First-principles data

ordered CdS₀.₁₂₅Se₀.₈₇₅ (space group P3m1, no. 156), substitutional zinc on the cadmium site (site 7 of 8), 1/24 substitution / PET-OMat-S (machine-learned potential) / energy of substitution: -0.1 eV
Ni2AuIn (space group P4/mmm), Cu substituting for Au, 1 in 8 / PBEsol / energy of substitution: 0.3 eV
zinc-blende ZnS, substitutional silver on the zinc site, 1/27 substitution / r2SCAN+D3(BJ)-ATM / energy of substitution: 2.7 eV
Au₃Y₂Ca (space group P4/mmm, no. 123), substitutional platinum on the gold site (14-fold site), 1/12 substitution / PBEsol / energy of substitution: -0.5 eV
G-phase Al₁₂Mn, substitutional zinc on the manganese site, 1/4 substitution / LDA (remark: doubtful: it includes the strain energy of another functional's geometry) / energy of substitution: 2.4 eV
GaCr₂C MAX phase, substitutional sodium on the chromium site, 1/16 substitution / TM (remark: doubtful: it includes the strain energy of another functional's geometry) / energy of substitution: 3.1 eV
KHO (space group P2₁/c, no. 14), substitutional rubidium on the potassium site, 1/24 substitution / PBEsol / energy of substitution: 0.1 eV
L12 Rh₃Ta, substitutional silver on the tantalum site, 1/8 substitution / r2SCAN+SOC / energy of substitution: 3.6 eV
PtZr₂HfSe₈ (space group P2/m, no. 10), substitutional tellurium on the selenium site (next to 2 Pt and 1 Zr), 1/16 substitution / rev-vdW-DF2 / energy of substitution: 0.3 eV
In₆P₅As (space group Pmm2, no. 25), substitutional aluminum on the indium site (site 4 of 4), 1/12 substitution / r2SCAN / energy of substitution: -0.6 eV
Cu2Sb-type AlMnGe (space group P4/nmm, no. 129), substitutional arsenic on the germanium site, 1/8 substitution / PBEsol / energy of substitution: 0.1 eV
MoTi₂ZrN₂ (space group P2/m, no. 10), substitutional boron on the nitrogen site (next to 4 Ti and 2 Zr), 1/8 substitution / PBEsol / energy of substitution: 3.7 eV
Ru₃Nb₂Ca (space group P4/mmm, no. 123), substitutional manganese on the ruthenium site (14-fold site), 1/12 substitution / MS-B86bl (remark: doubtful: it includes the strain energy of another functional's geometry) / energy of substitution: 0.4 eV
ordered Cd₀.₆₂₅Zn₀.₃₇₅S (space group P3m1, no. 156), substitutional gallium on the cadmium site (site 2 of 5), 1/15 substitution / r2SCAN / energy of substitution: 1.0 eV
VAgO₃ (space group C2/c, no. 15), substitutional tantalum on the vanadium site, 1/8 substitution / r2SCAN+rVV10 (remark: doubtful: it includes the strain energy of another functional's geometry) / energy of substitution: -1.0 eV
Cr₃Zr₂Si (space group P6₃/mmc, no. 194), substitutional titanium on the chromium site, 1/18 substitution / MACE-MPA-0 (machine-learned potential) / energy of substitution: 0.1 eV